Simulation summary

Zr2Rh5As (space group Pbam)
functional: DFT (r2SCAN)
volume: 15.3 Å³ per atom

monoclinic KCeSiSe4 (space group P2_1, no. 4)
functional: r2SCAN+rVV10
volume: 28.5 Å³ per atom

trigonal BiPtTeO6 (space group P-31c, no. 163)
functional: DFT (r2SCAN)
volume: 13.8 Å³ per atom

tetragonal Sc5Co2Ga (space group I4/mcm, no. 140)
functional: DFT (r2SCAN)
volume: 18.9 Å³ per atom

rhombohedral HgP2 (space group R3m, no. 160)
functional: r2SCAN+rVV10
volume: 22.7 Å³ per atom

La2Co (space group P-1)
functional: DFT (r2SCAN)
volume: 29.0 Å³ per atom

tetragonal ZrMnCoSi2 (space group I-4m2, no. 119)
functional: DFT (r2SCAN)
volume: 14.4 Å³ per atom

BaScPd2 (space group P4/mmm)
functional: DFT (r2SCAN)
volume: 22.6 Å³ per atom

tetragonal Ca2Au4Zn3In (space group P-4m2, no. 115)
functional: DFT (r2SCAN)
volume: 20.8 Å³ per atom

monoclinic Y2Sc3Ir2 (space group C2/m, no. 12)
functional: DFT (r2SCAN)
volume: 23.0 Å³ per atom

tetragonal Ba2AuGa3Al4 (space group P-4m2, no. 115)
functional: DFT (r2SCAN)
volume: 22.7 Å³ per atom

cubic Ta2MoCo (space group Fm-3m, no. 225)
functional: DFT (r2SCAN)
volume: 15.6 Å³ per atom

triclinic GeBrCl (space group P-1, no. 2)
functional: r2SCAN+rVV10
volume: 28.4 Å³ per atom

trigonal CaYGa2Al2 (space group P-3m1, no. 164)
functional: DFT (r2SCAN)
volume: 22.7 Å³ per atom

monoclinic SrPuO4 (space group C2/m, no. 12)
functional: DFT (r2SCAN)
volume: 13.6 Å³ per atom

LaRhSi3 (space group I4mm)
functional: DFT (r2SCAN)
volume: 18.0 Å³ per atom

triclinic SrCu(SeO4)2 (space group P-1, no. 2)
functional: DFT (r2SCAN)
volume: 12.9 Å³ per atom

tetragonal Ti2Ni9Si (space group P4/mmm, no. 123)
functional: DFT (r2SCAN)
volume: 11.1 Å³ per atom

tetragonal Ce3O4Te (space group P4/mmm, no. 123)
functional: r2SCAN+U
volume: 18.4 Å³ per atom

monoclinic Cs3YTh2Se6 (space group C2/m, no. 12)
functional: r2SCAN+rVV10
volume: 32.8 Å³ per atom

orthorhombic PbYCuTe3 (space group Cmcm, no. 63)
functional: r2SCAN+rVV10
volume: 28.7 Å³ per atom

monoclinic Co9Te16 (space group P2/m, no. 10)
functional: DFT (r2SCAN)
volume: 22.3 Å³ per atom

monoclinic CsGaCr2O8 (space group C2/m, no. 12)
functional: DFT (r2SCAN)
volume: 16.6 Å³ per atom

rhombohedral BaHfAs2 (space group R-3m, no. 166)
functional: r2SCAN+rVV10
volume: 26.3 Å³ per atom